Task: estimate the r2SCAN with HSE06 band edges result for F on O's site in CuBO2 [I-42d].
Answer: no. of unpaired e⁻ (charge +1) 0.00, no. of unpaired e⁻ (charge 0) 1 and no. of unpaired e⁻ (charge -1) 0.00

Q: What does r2SCAN with HSE06 band edges give for In(Cd) in BiBrCdS2 [C2/m] (Wyckoff position 2a (0, 0, 0))?
A: The no. of unpaired e⁻ (charge +1) is 0.00 and the no. of unpaired e⁻ (charge 0) is 1.

Task: estimate the r2SCAN with HSE06 band edges result for N(O) in BrO4Y3 [Cmcm] (8f lattice site located at 0, 0.27, 0.09).
Answer: no. of unpaired e⁻ (charge +3) 2, no. of unpaired e⁻ (charge +2) 1, no. of unpaired e⁻ (charge +1) 0.00, no. of unpaired e⁻ (charge 0) 1 and no. of unpaired e⁻ (charge -1) 0.00

Q: What does r2SCAN+rVV10 with HSE06 band edges give for O vacancy in AgVO3·H2O [Pnma] (site 4c at 0.45 0.25 0.84)?
A: The no. of unpaired e⁻ (charge +2) is 0.00, the no. of unpaired e⁻ (charge +1) is 1, the no. of unpaired e⁻ (charge 0) is 0.00, the no. of unpaired e⁻ (charge -1) is 1 and the no. of unpaired e⁻ (charge -2) is 0.00.

Task: estimate the r2SCAN+rVV10 with HSE06 band edges result for Sb on Te's site in wurtzite ZnTe [P63mc].
Answer: no. of unpaired e⁻ (charge 0) 1 and no. of unpaired e⁻ (charge -1) 0.00

Task: estimate the r2SCAN with HSE06 band edges result for Eu(Bi) in BiGaO6Te [P312] (remark: further charges may be stable; Its formation energy is below zero at every Fermi level, so either the crystal takes up this defect in bulk, or a competing phase that would limit it isn't listed).
Answer: no. of unpaired e⁻ (charge 0) 6, no. of unpaired e⁻ (charge -1) 7 and no. of unpaired e⁻ (charge -3) 7

Q: What does r2SCAN with HSE06 band edges give for Al(Li) in AlK2LiP2 [Ibam]?
A: The no. of unpaired e⁻ (charge +2) is 0.00 and the no. of unpaired e⁻ (charge +1) is 1.

Q: What does r2SCAN with HSE06 band edges give for S(Al) in chalcopyrite AgAlS2?
A: The no. of unpaired e⁻ (charge +1) is 0.00, the no. of unpaired e⁻ (charge 0) is 1, the no. of unpaired e⁻ (charge -1) is 0.00, the no. of unpaired e⁻ (charge -2) is 1 and the no. of unpaired e⁻ (charge -3) is 0.00.

Q: What does r2SCAN with HSE06 band edges give for As(i) in 2H-AsGa?
A: The no. of unpaired e⁻ (charge +1) is 0.00, the no. of unpaired e⁻ (charge 0) is 1 and the no. of unpaired e⁻ (charge -1) is 0.00.

Q: What does r2SCAN with HSE06 band edges give for La(Ca) in B3Ca5FO9 [Cm] (site 4b, x/a = 0.23, y/b = 0.18, z/c = 0.64) (remark: further charges may be stable)?
A: The no. of unpaired e⁻ (charge +1) is 0.00 and the no. of unpaired e⁻ (charge 0) is 1.

Task: estimate the r2SCAN with HSE06 band edges result for In(S) in chalcopyrite CuInS2 [I-42d].
Answer: no. of unpaired e⁻ (charge +1) 0.00 and no. of unpaired e⁻ (charge 0) 1

Task: estimate the r2SCAN with HSE06 band edges result for O(i) in O8SnTe3 [Ia-3].
Answer: no. of unpaired e⁻ (charge +1) 1, no. of unpaired e⁻ (charge 0) 0.00 and no. of unpaired e⁻ (charge -2) 0.00